{"formula": "α-cristobalite SiO2(101) with 4.9 single silanols per nm²", "case": "band of the O-H stretch of weakly hydrogen-bonded OH bonded to Si (2 modes per cell) at the reacting site before the step O-HfCl3* + H2O2 → O-HfCl2(OOH)* + HCl (earlier: HfCl4 binds at O-H and loses Cl as HCl), 1.6 nm² cell", "xc": "rev-vdW-DF2", "mean internuclear distance r of the bonds taking part in the stretch [Å]": 0.974}